## cubic TiS2 (Fd-3m)
DFT (r2SCAN) results
unit-cell edge length a: 9.809 angstrom
density ρ: 3.152 g/cm³
average nearest-neighbor distance: 2.428 angstrom
mean Ti–neighbor distance (6 nearest neighbors): 2.428 angstrom
lab value: TiS2 (CdI2 type, P-3m1): density 3.242 g/cm³ (single crystal, measured density)

## WMoSn (I4/mmm)
DFT (r2SCAN) results
unit-cell edge length a: 3.196 angstrom
lattice parameter c: 21.94 angstrom
density ρ: 11.81 g/cm³
average nearest-neighbor distance: 2.736 angstrom
shortest W–neighbor distance in the first coordination shell: 2.678 angstrom
maximum distance from W to its first-shell neighbors: 3.237 angstrom